Crystal & Space group & Case & Functional & Remark & Defect formation enthalpy ΔH$_f$ [eV] \\
\hline
Ta2W2S3Se5 & Pm & neutral Ta vacancy (site 1 of 2), 24-atom cell, from the pure elements & r2SCAN+D3(BJ) & - & 4.5 \\
SiBiTe$_3$ & - & neutral antisite Si on the Bi sublattice in a sheet, 30-atom supercell, referenced to the pure elements & HSE & - & 1.6 \\
In$_4$As$_3$Sb & P1, triclinic & neutral O in an interstitial position, 32-atom supercell, referenced to the pure elements & MACE-MPA-0 (machine-learned potential) & - & -1.0 \\
V-W-Mn compound V$_4$W$_3$Mn & P4/mmm, tetragonal & neutral antisite vanadium on the Mn sublattice, 32-atom supercell, referenced to the pure elements & r2SCAN+rVV10 & - & 0.1 \\
La3CoAl3Sn2 & P31m & neutral Sn vacancy, 27-atom cell, from the pure elements & LDA & doubtful: it includes the strain energy of another functional's geometry & 2.3 \\
Hf-Ta-Ru compound Hf$_5$TaRu$_6$ & Immm, orthorhombic & neutral antisite Hf on the Ru sublattice (next to 6 Hf, 6 Ru and 2 Ta), 24-atom supercell, referenced to the pure elements & SCAN+rVV10 & doubtful: it includes the strain energy of another functional's geometry & 2.3 \\
Y3Ir2NiAl3 & P31m & neutral Y vacancy, 27-atom cell, from the pure elements & r²SCAN & - & 3.9 \\
Al$_8$NP$_7$ & P-4m2, tetragonal & neutral Al vacancy defect (next to 4 P), 64-atom supercell, referenced to the pure elements & LDA & doubtful: it includes the strain energy of another functional's geometry & 5.0 \\
Mg-Zn-Al compound Mg$_3$Zn$_8$Al & Cm, monoclinic & neutral antisite Al on the Mg sublattice (next to 1 Al, 3 Mg and 12 Zn), 36-atom supercell, referenced to the pure elements & r²SCAN & - & 0.8 \\
yttrium indium selenide (YInSe$_2$) & R3m, rhombohedral & neutral O in an interstitial position, 28-atom supercell, referenced to the pure elements & HSE & doubtful: it includes the strain energy of another functional's geometry & -2.3 \\
tantalum tungsten titanium carbide (Ta$_3$WTi$_2$C$_6$) & P-1, triclinic & neutral Ta vacancy defect (site 2 of 2), 24-atom supercell, referenced to the pure elements & r²SCAN & - & 4.4 \\
zirconium aluminum carbide (Zr$_5$AlC$_2$) & P-6m2, hexagonal & neutral C vacancy defect, 32-atom supercell, referenced to the pure elements & PET-OMat-S (machine-learned potential) & - & 2.5 \\
zirconium tantalum carbide (ZrTaC$_2$) & R-3m, rhombohedral & neutral C vacancy defect (next to 6 Ta), 32-atom supercell, referenced to the pure elements & HSE & doubtful: it includes the strain energy of another functional's geometry & 0.8 \\
Sr-Au-In compound SrAu$_3$In$_3$ & Pmmn, orthorhombic & neutral B in an interstitial position, 28-atom supercell, referenced to the pure elements & r²SCAN & doubtful & 2.1 \\
Sc$_2$SbBi & R-3m, rhombohedral & neutral Sc vacancy defect, 28-atom supercell, referenced to the pure elements & PET-OMAD-S (machine-learned potential) & - & 3.3 \\
GaBPAs & R3m, rhombohedral & neutral antisite B on the As sublattice, (0001) biaxial strain ε = -1.2% (indexed on the ordered crystal's axes), 28 atoms per cell, elemental reference states & r²SCAN & doubtful: it includes the strain energy of another functional's geometry & 2.7 \\